Computed values

DFT-HSE06 predicts that tetragonal ZnBeTe2 (101) (I-42d, No. 122) (half a layer of Te termination above Zn, from the bulk band edges) has an electron affinity χ of 3.35 eV.
DFT-HSE06 predicts that tetragonal LaZnPO (100) (P4/nmm, No. 129) (LaZnPO termination above LaZnPO, from the bulk band edges) has an electron affinity χ of 2.72 eV.
r²SCAN+U gives rhombohedral FeAlF6 (11-20) (R-3, No. 148) (F termination above F, F and FeAl, from the bulk band edges) an electron affinity χ of 7.62 eV.
DFT-HSE06 predicts that orthorhombic Rb2MoS4 (100) (Pnma, No. 62) (S termination above Rb, from the bulk band edges) has an electron affinity χ of 3.32 eV.